crystal	symmetry	system	method	remark	surface formation energy [J/m²]
Ir7Rh3	C2/m, no. 12	(010) facet, 7.6 Å film	r2SCAN meta-GGA	-	3.10
BaPdCuGa2	P4/nmm, no. 129	(110) facet, 4.4 Å film	GGA-PBEsol	-	0.83
AuSn3Sb	P21/c, no. 14	(001) facet, 11.9 Å film	GGA-PBEsol	-	0.36
ordered Cd0.6Zn0.4Se0.4Te0.6	R3m, no. 160	(11-20) facet, 6.5 Å film	HSE06 hybrid DFT	-	0.29
Hf2Zr7	P-62m, no. 189	(10-10) facet, 7.5 Å film	WC	doubtful: it includes the strain energy of another functional's geometry	1.96
SrAu2Cu	R-3m, no. 166	(10-10) facet, 5.1 Å film	GGA-PBEsol	-	0.96
Ti2IrSi2	C2/m, no. 12	(010) facet, 3.9 Å film	GGA-PBEsol	-	2.40
PbCdSe2	P63mc	(10-10) surface, 7.3 Å film	rSCAN	doubtful: it includes the strain energy of another functional's geometry	0.16
ordered Mg2PtIn0.5Al0.5	P-6m2, no. 187	(11-20) facet, 4.5 Å film	GGA-PBEsol	-	1.05
Lu5Ir2	C2/c, no. 15	(001) facet, 10.4 Å film	BLYP	doubtful: it includes the strain energy of another functional's geometry	1.11
FrTl2Cl3	I4/mmm	(100) surface, 4.7 Å film	r2SCAN+SOC	doubtful: it includes the strain energy of another functional's geometry	0.12
ScZrBi	P4/nmm, no. 129	(100) facet, 10.6 Å film	r2SCAN+SOC	-	1.24
TiTa	P4/nmm, no. 129	(100) facet, 8.2 Å film	EAM (force field)	-	1.91
NbSn	Cmcm, no. 63	(001) facet, 4.4 Å film	r2SCAN meta-GGA	-	1.62
Cs2Pb2STe2	C2/m, no. 12	(010) facet, 5.2 Å film	r2SCAN meta-GGA	-	0.14
CaRu2Ga3	Cmcm, no. 63	(110) facet, 12.1 Å film	DFT-LDA	doubtful: it includes the strain energy of another functional's geometry	1.66
BaCuGa2	Cmcm	(001) surface, 10.6 Å film	PET-MAD-S 1.6 (machine-learned potential)	-	0.86
Ir4Co	R-3m, no. 166	(10-11) facet, 9.3 Å film	PET-OMat-S (machine-learned potential)	-	2.70
HfVO4	P21/c, no. 14	(001) facet, 4.9 Å film	HSE06 hybrid DFT	doubtful: it includes the strain energy of another functional's geometry	1.11
CoNiInSb	P21, no. 4	(100) facet, 19.4 Å film	HSE06 hybrid DFT	doubtful: it includes the strain energy of another functional's geometry	0.73
Ti2CrCo	Fm-3m, no. 225	(110) facet, 4.2 Å film	GGA-PBEsol	-	2.44
NpAsS	P4/nmm, no. 129	(100) facet, 7.6 Å film	GGA-PBEsol	-	1.30
WMo2Co2	I4mm	(110) surface, 4.4 Å film	GGA-PBEsol	-	2.71
Co3Ni2Ag	P-6m2, no. 187	(11-20) facet, 6.4 Å film	EAM (force field)	-	1.68